DFT results

formula, symmetry, functional, volume-normalised absorption cross-section of a small spherical particle in water over 400–700 nm [μm²/μm³], volume-normalised absorption cross-section of a small spherical particle in water over 700–1350 nm [μm²/μm³]
CDy₅Si₃, #193, r2SCAN meta-GGA, 16, 6.6
Ca₂Rh₅Si₂Sn, #127, r2SCAN meta-GGA, 20, 4.7
Ir₂Sn₃Ti₃, #189, r2SCAN meta-GGA, 11, 3.7
Al₂AsSc₅, #140, r2SCAN meta-GGA, 20, 4.9